Computed values

1. face-centered cubic Ag, (111) surface plane, 9.4 Å thin film: PBE+D3 (remark: doubtful: it includes the strain energy of another functional's geometry) E$_{surf}$ 1.35 J/m² [observed: Ag (Fm-3m): mean surface energy = 1.14 J/m² (crystal-vapour)]
2. TaW (space group Cmmm), (010) surface, 18.5 Å film: DFT-PBEsol (remark: doubtful: it includes the strain energy of another functional's geometry) E$_{surf}$ 3.01 J/m²
3. rhombohedral ordered Cd$_{0.4}$Zn$_{0.6}$S (space group No. 160), (11$\bar{2}$0) surface plane, 7.9 Å thin film: PET-OMat-S (machine-learned potential) E$_{surf}$ 0.30 J/m²
4. monoclinic IrCoGeSi (space group No. 4), (001) surface plane, 14.3 Å thin film: DFT-PBE E$_{surf}$ 1.82 J/m²